Simulation summary

| compound | space group | case | functional | remark | formation enthalpy [eV] |
|---|---|---|---|---|---|
| monoclinic intermetallic Pt<sub>7</sub>Ag<sub>5</sub> | C2/m, No. 12 | neutral missing Pt atom (next to 6 Ag and 6 Pt), 36-atom cell, Ag-rich | DFT (PBEsol) | - | 1.79 |
| MgLaScIn | F-43m | neutral Mg vacancy, 32-atom cell, from the pure elements | DFT (PBEsol) | - | 0.85 |
| trigonal Pt<sub>5</sub>SSe<sub>4</sub>Te<sub>5</sub> | P3m1, No. 156 | neutral interstitial Cu atom, 45-atom cell, from the pure elements | r²SCAN+rVV10 | - | 0.94 |
| orthorhombic yttrium iridium rhodium boride Y<sub>2</sub>Ir<sub>4</sub>RhB<sub>4</sub> | Fmmm, No. 69 | neutral antisite Rh on the Ir sublattice (site 1 of 2), 33-atom cell, from the pure elements | r²SCAN+SOC | doubtful: it includes the strain energy of another functional's geometry | -0.10 |